DFT results

Compound & Functional & Remark & Result \\
\hline
cubic InP (110)/orthorhombic BaSiO3 (001) interface & r2SCAN+rVV10 & - & work of separation 0.466 J/m2; shortest interatomic distance across the interface 2.19 angstrom; interface dipole Δ 1.51 eV \\
α-Al (111)/orthorhombic Ti9Se2 (010) interface & r2SCAN+rVV10 & - & work of separation 2.07 J/m2; shortest interatomic distance across the interface 2.67 angstrom; contact potential V_c 0.128 eV \\
orthorhombic Ni2Ge (001)/β-W (100) interface & r2SCAN+rVV10 & - & work of separation 5.06 J/m2; shortest interatomic distance across the interface 2.36 angstrom; contact potential V_c -0.354 eV \\
Pm-3m Na3OCl(100) on Fm-3m SrSe(100) & r2SCAN+rVV10 & - & work of separation 1.42 J/m2; shortest interatomic distance across the interface 2.40 angstrom; interface dipole Δ -0.509 eV \\
perovskite Ti3AlN (110)/rhombohedral RbErS2 (10-14) interface & r2SCAN+rVV10 & this method failed a lab check: work of separation & work of separation 1.81 J/m2 \\
rhombohedral GeTe (11-20)/tetragonal HfO2 (001) interface & r2SCAN+rVV10 & - & work of separation 0.334 J/m2; shortest interatomic distance across the interface 2.42 angstrom; interface dipole Δ -0.0599 eV \\
fcc Cu (111)/trigonal SnS2 (0001) interface & r2SCAN+rVV10 & this method failed a lab check: work of separation & work of separation 1.22 J/m2 \\
Fm-3m Al(111) on F-43m GaSb(111)B, fit 4 & r2SCAN+rVV10 & this method failed a lab check: work of separation & work of separation 0.986 J/m2 \\